Calculated properties

r2SCAN gives RhAg2Zn3 in Cmmm a formation energy of -0.19 eV per atom.
r2SCAN+rVV10 gives C15H12N4S in P-1 a formation energy of 0.08 eV per atom.
r2SCAN predicts that Ca4GaSb in P4/mmm has a formation energy of -0.72 eV per atom.
r2SCAN+rVV10 gives C8H4CaO4 in P21/c a formation energy of -0.79 eV per atom.
r2SCAN+rVV10 predicts that RbYSnCl6 in P312 has a formation energy of -2.11 eV per atom.
r2SCAN+rVV10 gives KNa3Pa2Se6 in C2/m a formation energy of -1.54 eV per atom.
r2SCAN predicts that AgNi2S3 in P-3m1 has a formation energy of -0.37 eV per atom.
r2SCAN predicts that Ta3W2Mo4 in P-3m1 has a formation energy of -0.14 eV per atom.